L12 LuPt3 (Pm-3m), (211)-oriented surface by r²SCAN → E_surf 2.09 J/m2
MgAl2Se2S2 (R-3m) by r²SCAN → volume 22.5 Å³/atom